| formula | symmetry | lab value | theory | compression modulus [GPa] |
|---|---|---|---|---|
| CdAu₂Th | Fm3̄m | - | r²SCAN | 110 |
| MnSe2O5 | C2/c | - | r2SCAN+U | 44 |
| Ni₂Li₂Si | R3̄m | - | r²SCAN | 74 |
| SnZrCu₂ | Fm3̄m | - | r²SCAN | 129 |
| phenakite-type lithium molybdate | - | - | r2SCAN+U | 47 |
| Nb₂AgLaO₇ | I4̄m2 | - | r²SCAN | 109 |
| BiBa₄AsO | I4mm | - | r2SCAN+rVV10 | 37 |
| Tl₂TeBr₄ | I4/mmm | - | r2SCAN+rVV10 | 17 |
| Y₆CaS₈ | Fm3̄m | - | r²SCAN | 84 |
| Rh₇Ni₂ | P3̄1m | - | r²SCAN | 257 |
| Mn₄LuCaSi₄ | P4/mmm | - | r²SCAN | 86 |
| L12 InPt₃ | Pm3̄m | - | r²SCAN | 220 |
| lime (CaO) | - | bulk modulus 112.5 GPa (rock salt, single crystal, 298 K, adiabatic, ultrasonic pulse) | r²SCAN | 117 |
| ScCo3SiC | P6/mmm | - | r²SCAN | 226 |
| GaO (gallium monoxide) | Imm2 | - | r²SCAN | 76 |
| LiTiCoSn | F-43m | - | r²SCAN | 132 |